According to harmonic transition-state theory on RPBE//rev-vdW-DF2, dissociation of adsorbed Al(CH3)3 into adsorbed Al(CH3)2 and CH3 on the (101) surface of θ-CuAl2, Al/Cu-terminated (remark: it probably has a faster way to split) has a log10 of the forward rate constant in s⁻¹ at 200 °C of 12.7, a log10 of the forward rate constant in s⁻¹ at 300 °C of 12.7, a log10 of the forward rate constant in s⁻¹ at 400 °C of 12.7, a log10 k_b (s⁻¹ per site, unit coverages) at 300 °C of 7.5 and a log10 γ at 300 °C, γ = reaction probability per gas-surface collision of -4.8.